DFT results

Compound & Case & Method & Remark & Isotropic ⁶⁷Zn hyperfine coupling constant [MHz] & ⁶⁷Zn hyperfine principal value (smallest in magnitude) [MHz] & Intermediate-magnitude ⁶⁷Zn A-tensor principal component [MHz] & ⁶⁷Zn hyperfine coupling A$_{zz}$ (largest-magnitude principal value) [MHz] \\
\hline
amorphous Ga-Zn oxide (Ga:Zn = 2:1) & Zn atom (neighbours O at 1.93, 1.98, 2.04 and 2.09 Å; nearest metal Ga at 2.81 Å; 4.63 Å from the defect) at an O vacancy (charge +1; the missing O was bonded to 2 Ga and 1 Zn; nearest metals Ga at 1.9 Å, Zn at 2.3 Å, Ga at 2.4 Å, Ga at 2.9 Å and Ga at 3.3 Å) & r2SCAN & not checked against measurements; a learned potential made the glass; the isotropic part lacks core polarization; this form is never the stable one in HSE06 & 11.3 & 10.8 & 11.3 & 11.7 \\
non-crystalline In-Zn oxide of metal composition In:Zn = 1:2 & Zn atom (neighbours O at 1.94, 1.97, 2.00 and 2.14 Å; H at 1.97 Å; nearest metal Zn at 2.86 Å; 1.97 Å from the defect) at interstitial H (charge 0; as H on metal; nearest metals Zn at 1.8 Å, Zn at 2.0 Å, In at 2.2 Å, Zn at 3.1 Å and Zn at 3.1 Å) & LAK on r2SCAN geometries & a learned potential made the glass; the structure isn't a minimum in HSE06; the isotropic part lacks core polarization; this form is never the stable one in HSE06 & -27.0 & -22.7 & -25.3 & -32.9 \\
non-crystalline Ga-Zn oxide of metal composition Ga:Zn = 1:2 & Zn atom (neighbours O at 1.92, 2.00, 2.02 and 2.04 Å; nearest metal Zn at 2.74 Å; 2.19 Å from the defect) at an O vacancy (charge +1; the missing O was bonded to 1 Ga and 3 Zn; nearest metals Zn at 1.6 Å, Zn at 1.9 Å, Zn at 2.2 Å, Ga at 3.2 Å and Zn at 3.2 Å) & HSE06 on r2SCAN geometries & not checked against measurements; a learned potential made the glass; the isotropic part lacks core polarization; this form is never the stable one in HSE06 & 22.4 & 18.2 & 20.5 & 28.5 \\
low-density a-InGaZnO$_{4}$ (ρ = 4.75 g/cm³) & Zn atom (neighbours O at 1.92, 1.94, 1.95 and 2.25 Å; H at 1.78 Å; nearest metal Zn at 2.92 Å; 1.78 Å from the defect) at interstitial H (charge 0; as H on metal; nearest metals Zn at 1.8 Å, Zn at 1.8 Å, In at 2.7 Å, Ga at 2.9 Å and In at 3.1 Å) & r2SCAN & a learned potential made the glass; the structure isn't a minimum in HSE06; the isotropic part lacks core polarization; this form is never the stable one in HSE06 & -60.0 & -49.8 & -51.8 & -78.5 \\
non-crystalline In-Zn oxide of metal composition In:Zn = 1:3 & Zn atom (neighbours O at 1.96, 1.98, 1.99 and 2.05 Å; nearest metal Zn at 2.86 Å; 3.84 Å from the defect) at interstitial H (charge 0; as H on metal; nearest metals Zn at 1.9 Å, Zn at 2.2 Å, Zn at 2.7 Å, Zn at 2.7 Å and Zn at 2.9 Å) & LAK on r2SCAN geometries & a learned potential made the glass; the isotropic part lacks core polarization; this form is never the stable one in HSE06 & -0.6 & -1.7 & 2.0 & -2.2 \\
amorphous In-Ga-Zn oxide (In:Ga:Zn = 1:4:1) & Zn atom (neighbours O at 1.82, 1.97 and 1.99 Å; nearest metal Zn at 2.78 Å; 2.02 Å from the defect) at an O vacancy (charge +1; the missing O was bonded to 1 Ga and 2 Zn; nearest metals Ga at 1.8 Å, Zn at 2.0 Å, Zn at 2.3 Å, Ga at 3.2 Å and Ga at 3.5 Å) & LAK on r2SCAN geometries & not checked against measurements; a learned potential made the glass; the isotropic part lacks core polarization; this form is never the stable one in HSE06 & 45.0 & 38.7 & 44.0 & 52.4 \\
amorphous mixed oxide of indium, gallium and zinc in the atomic proportions 1:3:6 & Zn atom (neighbours O at 2.00, 2.02 and 2.06 Å; nearest metal Zn at 2.72 Å; 2.1 Å from the defect) at an O vacancy (charge +1; the missing O was bonded to 1 Ga and 3 Zn; nearest metals Zn at 1.8 Å, Zn at 2.1 Å, Zn at 2.3 Å, Ga at 2.7 Å and Zn at 2.9 Å) & HSE06 on r2SCAN geometries & not checked against measurements; a learned potential made the glass; the isotropic part lacks core polarization; this form is never the stable one in HSE06 & 330 & 319 & 320 & 351 \\
non-crystalline In-Zn oxide of metal composition In:Zn = 2:1 & Zn atom (neighbours O at 1.96, 2.04, 2.06, 2.11 and 2.11 Å; nearest metal In at 2.98 Å; 4.32 Å from the defect) at an O vacancy holding two H (charge +1; as two H on metals; the missing O was bonded to 2 In and 2 Zn; nearest metals Zn at 2.1 Å, In at 2.3 Å, In at 2.5 Å, In at 3.0 Å and Zn at 3.3 Å) & HSE06 on r2SCAN geometries & a learned potential made the glass; the structure isn't a minimum in HSE06; the isotropic part lacks core polarization; this form is never the stable one in HSE06 & -2.0 & -1.7 & -2.0 & -2.2 \\
amorphous mixed oxide of indium, gallium and zinc in the atomic proportions 1:2:1 & Zn atom (neighbours O at 1.95, 1.95, 2.13 and 2.28 Å; nearest metal Zn at 2.93 Å; 2.0 Å from the defect) at an O vacancy (charge +1; the missing O was bonded to 1 In, 1 Ga and 1 Zn; nearest metals In at 1.9 Å, Zn at 2.0 Å, Ga at 2.7 Å, Zn at 3.4 Å and Ga at 3.5 Å) & LAK on r2SCAN geometries & not checked against measurements; a learned potential made the glass; it may ionize in a larger cell; the isotropic part lacks core polarization; this form is never the stable one in HSE06 & 141 & 136 & 137 & 152 \\
amorphous mixed oxide of indium, gallium and zinc in the atomic proportions 1:1:2 & Zn atom (neighbours O at 1.95, 1.96, 2.00 and 2.14 Å; H at 1.67 Å; nearest metal Zn at 2.82 Å; 1.67 Å from the defect) at interstitial H (charge 0; as H on metal; nearest metals Zn at 1.7 Å, In at 2.2 Å, Zn at 2.4 Å, Zn at 2.6 Å and Zn at 3.2 Å) & r2SCAN & a learned potential made the glass; the structure isn't a minimum in HSE06; the isotropic part lacks core polarization; this form is never the stable one in HSE06 & -45.1 & -28.3 & -38.7 & -68.4 \\
amorphous mixed oxide of indium, gallium and zinc in the atomic proportions 2:1:3 & Zn atom (neighbours O at 1.89, 1.92, 2.02 and 2.16 Å; nearest metal Zn at 2.66 Å; 2.46 Å from the defect) at an O vacancy (charge +1; the missing O was bonded to 1 In and 2 Zn; nearest metals In at 1.4 Å, Zn at 2.5 Å, Zn at 2.8 Å, In at 3.0 Å and Zn at 3.2 Å) & HSE06 on r2SCAN geometries & not checked against measurements; a learned potential made the glass; the isotropic part lacks core polarization; this form is never the stable one in HSE06 & -6.8 & -5.2 & -6.8 & -8.2 \\
amorphous In-Ga-Zn oxide (In:Ga:Zn = 5:1:6) & Zn atom (neighbours O at 1.99, 1.99, 2.00 and 2.05 Å; H at 1.96 Å; nearest metal Ga at 2.77 Å; 1.96 Å from the defect) at an O vacancy holding two H (charge +1; as two H on metals; the missing O was bonded to 4 Zn; nearest metals Zn at 1.8 Å, Zn at 1.9 Å, Zn at 1.9 Å, Zn at 2.1 Å and Ga at 3.5 Å) & r2SCAN & a learned potential made the glass; the structure isn't a minimum in HSE06; the isotropic part lacks core polarization; this form is never the stable one in HSE06 & -10.8 & -6.8 & -9.1 & -16.6 \\
non-crystalline Ga-Zn oxide of metal composition Ga:Zn = 1:1 & Zn atom (neighbours O at 1.95, 1.97, 2.00 and 2.04 Å; nearest metal Ga at 2.97 Å; 2.4 Å from the defect) at an O vacancy holding one H (charge 0; as H on metal; the missing O was bonded to 2 Ga and 1 Zn; nearest metals Zn at 1.8 Å, Ga at 1.9 Å, Zn at 2.5 Å, Ga at 2.8 Å and Ga at 3.3 Å) & r2SCAN & not checked against measurements; a learned potential made the glass; the isotropic part lacks core polarization; this form is never the stable one in HSE06 & 13.0 & 12.2 & 12.5 & 14.1 \\
non-crystalline Ga-Zn oxide of metal composition Ga:Zn = 1:5 & Zn atom (neighbours O at 1.89, 1.96, 2.06 and 2.15 Å; nearest metal Zn at 2.69 Å; 4.09 Å from the defect) at interstitial H (charge 0; as H on metal; nearest metals Zn at 1.6 Å, Zn at 1.7 Å, Zn at 2.6 Å, Zn at 2.7 Å and Ga at 3.3 Å) & LAK on r2SCAN geometries & a learned potential made the glass; the structure isn't a minimum in HSE06; the isotropic part lacks core polarization; this form is never the stable one in HSE06 & -10.8 & -8.3 & -9.4 & -14.6 \\
amorphous In-Ga-Zn oxide (In:Ga:Zn = 5:1:3) & Zn atom (neighbours O at 1.91, 1.96 and 1.96 Å; nearest metal Ga at 2.84 Å; 1.73 Å from the defect) at an O vacancy (charge +1; the missing O was bonded to 1 In, 1 Ga and 1 Zn; nearest metals Ga at 1.6 Å, Zn at 1.7 Å, In at 2.3 Å, Zn at 3.4 Å and In at 3.5 Å) & r2SCAN & not checked against measurements; a learned potential made the glass; it may ionize in a larger cell; the isotropic part lacks core polarization; this form is never the stable one in HSE06 & 118 & 107 & 111 & 135 \\
amorphous mixed oxide of indium, gallium and zinc in the atomic proportions 2:1:1 & Zn atom (neighbours O at 1.96, 1.97, 2.00 and 2.04 Å; nearest metal Zn at 2.71 Å; 4.6 Å from the defect) at an O vacancy (charge +1; the missing O was bonded to 2 In and 1 Ga; nearest metals In at 1.9 Å, Ga at 2.2 Å, In at 2.2 Å, Zn at 3.8 Å and In at 3.9 Å) & LAK on r2SCAN geometries & not checked against measurements; a learned potential made the glass; the isotropic part lacks core polarization; this form is never the stable one in HSE06 & 4.8 & 4.1 & 4.4 & 5.9 \\
amorphous In-Ga-Zn oxide (In:Ga:Zn = 1:1:4) & Zn atom (neighbours O at 1.87, 2.01 and 2.17 Å; H at 1.63 Å; nearest metal Ga at 2.62 Å; 1.37 Å from the defect) at an O vacancy holding one H (charge 0; as H on metal; the missing O was bonded to 2 Ga and 2 Zn; nearest metals Zn at 1.4 Å, Ga at 1.9 Å, Ga at 2.3 Å, Zn at 2.6 Å and Zn at 3.0 Å) & HSE06 on r2SCAN geometries & not checked against measurements; a learned potential made the glass; the isotropic part lacks core polarization; this form is never the stable one in HSE06 & -13.4 & -9.8 & -12.6 & -17.7 \\
amorphous mixed oxide of indium, gallium and zinc in the atomic proportions 3:1:2 & Zn atom (neighbours O at 1.89, 1.99 and 2.06 Å; nearest metal Zn at 2.82 Å; 2.08 Å from the defect) with the most spin in its sphere at an O vacancy (charge +1; the missing O was bonded to 1 In, 1 Ga and 2 Zn; nearest metals Zn at 2.1 Å, Zn at 2.1 Å, In at 2.5 Å, Ga at 2.9 Å and Ga at 3.2 Å) & LAK on r2SCAN geometries & not checked against measurements; a learned potential made the glass; it may ionize in a larger cell; the isotropic part lacks core polarization; this form is never the stable one in HSE06 & 300 & 290 & 292 & 317 \\
amorphous In-Ga-Zn oxide (In:Ga:Zn = 1:3:2) & Zn atom (neighbours O at 1.91, 1.93, 1.99 and 2.00 Å; nearest metal Zn at 2.74 Å; 4.83 Å from the defect) at an O vacancy (charge +1; the missing O was bonded to 2 Ga and 1 Zn; nearest metals Ga at 1.6 Å, Ga at 1.9 Å, Zn at 2.1 Å, Zn at 3.8 Å and Ga at 3.8 Å) & HSE06 on r2SCAN geometries & not checked against measurements; a learned potential made the glass; the isotropic part lacks core polarization; this form is never the stable one in HSE06 & 11.6 & 11.0 & 11.3 & 12.7 \\
amorphous mixed oxide of indium, gallium and zinc in the atomic proportions 3:2:1 & Zn atom (neighbours O at 2.00, 2.02, 2.02, 2.08 and 2.25 Å; nearest metal Zn at 2.97 Å; 2.31 Å from the defect) at interstitial H (charge 0; as H on metal; nearest metals Zn at 1.7 Å, Zn at 2.3 Å, Ga at 2.9 Å, Ga at 3.2 Å and Ga at 3.3 Å) & LAK on r2SCAN geometries & a learned potential made the glass; the structure isn't a minimum in HSE06; the isotropic part lacks core polarization; this form is never the stable one in HSE06 & -8.9 & -5.8 & -10.2 & -10.6 \\